Calculated properties

Ti3NiCu8 (P-3m1)
functional: PET-OMat-S (machine-learned potential)
mean atomic volume: 12.9 Å^3/atom

hexagonal Ti4InO2S (P-6m2)
functional: DFT (PBEsol)
arithmetic mean of the Voigt and Reuss shear moduli: 78.72 GPa
Hill Young's modulus E_H: 202.2 GPa
stiffness matrix element C11: 235.5 GPa
stiffness matrix element C12: 98.36 GPa
stiffness matrix element C13: 120.5 GPa
stiffness matrix element C33: 265.7 GPa